Calculated properties

β-Si3N4(0001) with 6.0 Cl and 6.0 NH per nm², etch step (*N)2(*NH)SiCl + HF(g) + NH3(g) → (*N)2SiClF + *NH2 + NH3(g) (HF breaking the Si-N back bond (to *NH), with NH3 as the proton's relay), 1.50 nm² cell
functional: HSE06-D3(BJ)//r2SCAN+rVV10 with a ωB97M-V cluster correction
remark: not checked against measurements
energy change on co-adsorbing the two unreacted molecules (negative means bound): -0.78 eV

Si(111), with one OH on each top Si atom, etch step (*Si)3Si(OH) + HF(g) + HF(g) → (*Si)2SiF(OH) + *SiH + HF(g) (HF breaking the Si-Si back bond, with a second HF as the proton's relay), 1.15 nm² cell
functional: RPBE//r2SCAN+rVV10
remark: not checked against measurements
energy change on co-adsorbing the two unreacted molecules (negative means bound): -0.83 eV
reaction energy from separated reactants to separated products: 0.04 eV
reaction energy E_rxn (separated reactants to separated products, best of the sites sampled): -0.11 eV
ΔE (separated reactants → adsorbed products): -0.16 eV